{"compound": "BSb", "space_group": "P42/mnm", "system": "+2.4% shear strain between [110] and [001]", "method": "DFT (r2SCAN)", "electron band mass [m0]": 0.36}
{"compound": "Ca₂Zn₄AlGa₃", "space_group": "C222, orthorhombic", "method": "DFT (r2SCAN)", "V/N [Å3/atom]": 19}
{"compound": "TaPt₆Pb", "space_group": "P4/mmm, tetragonal", "method": "DFT (PBEsol)", "bulk elastic modulus [GPa]": 223}
{"compound": "BaCaAsH", "space_group": "P63mc", "method": "DFT (PBEsol)", "bulk elastic modulus [GPa]": 33}
{"compound": "In₇Bi₂", "space_group": "P3̄1m, trigonal", "method": "AM05", "remark": "doubtful: it includes the strain energy of another functional's geometry", "formation enthalpy [eV atom⁻¹]": 0.0}
{"compound": "HfMo₃W₂N₆", "space_group": "P3m1, trigonal", "method": "MACE-MPA-0 (machine-learned potential)", "V/N [Å3/atom]": 10}
{"compound": "YAuGa", "space_group": "C2/m", "method": "r2SCAN+rVV10", "electronic density of states near the Fermi level (within about 0.2 eV) [states/eV per atom]": 0.347}
{"compound": "LaGaN2", "space_group": "P3121", "system": "-2.4% uniaxial strain along [0001]", "method": "DFT (r2SCAN)", "electron band mass [m0]": 1.14}
{"compound": "Os₂Co₃Ge", "space_group": "P3̄m1, trigonal", "system": "at the lattice parameters of Fe₂Co₃Ge", "method": "SCAN", "magnetization M [μB/atom]": 0.6}
{"compound": "SrBi₂O₄", "space_group": "C2/m, monoclinic", "method": "HSE06+D3", "computed minimum direct energy gap [eV]": 4.048}
{"compound": "GaBi", "space_group": "Pm-3m", "method": "RPA@r2SCAN", "formation enthalpy [eV atom⁻¹]": 0.2}
{"compound": "ordered Mo₀.₅W₀.₅Ge₂", "space_group": "Cmmm, orthorhombic", "system": "P = 4 GPa", "method": "DFT (PBEsol)", "V/N [Å3/atom]": 15}
{"compound": "YGaSnSi", "space_group": "P4/mmm, tetragonal", "system": "+2% (110) biaxial strain", "method": "SG4", "electronic density of states near the Fermi level (within about 0.2 eV) [states/eV per atom]": 0.412, "strain energy [meV/atom]": 6.840, "average of the two in-plane principal stresses (tension taken as positive) [GPa]": 2.834}
{"compound": "AuAg2Sb4", "space_group": "C2/m", "method": "hybrid DFT (HSE06)", "electronic density of states near the Fermi level (within about 0.2 eV) [states/eV per atom]": 0.286}
{"compound": "RuAg", "space_group": "Pm3̄m, cubic", "method": "hybrid DFT (HSE06)", "V/N [Å3/atom]": 15}
{"compound": "PbSn₂ZnTe₄", "space_group": "P4mm, tetragonal", "system": "P = 4 GPa", "method": "DFT (r2SCAN)", "electronic density of states near the Fermi level (within about 0.2 eV) [states/eV per atom]": 0.187}
{"compound": "Cs₃AlF₆", "space_group": "I4/m, tetragonal", "method": "DFT (PBEsol)", "c11 [GPa]": 48.94, "c12 [GPa]": 32.01, "c13 [GPa]": 24.10, "c33 [GPa]": 67.17, "c44 [GPa]": -4.62}
{"compound": "Ca2Cu3PdGe2P2", "space_group": "C2", "system": "+0.8% biaxial strain in the (001) plane", "method": "DFT (r2SCAN)", "V/N [Å3/atom]": 17}
{"compound": "Sr₂CoO₃H", "space_group": "Immm, orthorhombic", "method": "rMS-RPBEl", "magnetization M [μB/atom]": 0.1}
{"compound": "CaV₂O₆", "space_group": "C2/m, monoclinic", "method": "hybrid DFT (HSE06)", "V/N [Å3/atom]": 15}
{"compound": "Ba₂Sr₄N₃H₃", "space_group": "C2/m, monoclinic", "system": "+0.5% (010) biaxial strain", "method": "DFT (PBEsol)", "strain energy [meV/atom]": 0.245, "average of the two in-plane principal stresses (tension taken as positive) [GPa]": 0.393}
{"compound": "Ga₃AlN₃P", "space_group": "Ima2, orthorhombic", "method": "PBEsol+D3(BJ)", "remark": "doubtful: it includes the strain energy of another functional's geometry", "relative energy vs. R3m ordering [meV/atom]": 21.34}
{"compound": "HfSn₂PtS₈", "space_group": "P3m1, trigonal", "method": "rev-vdW-DF2", "V/N [Å3/atom]": 22}
{"compound": "Ga₂Al₂N₃Sb", "space_group": "Cm, monoclinic", "method": "DFT (LDA)", "V/N [Å3/atom]": 16}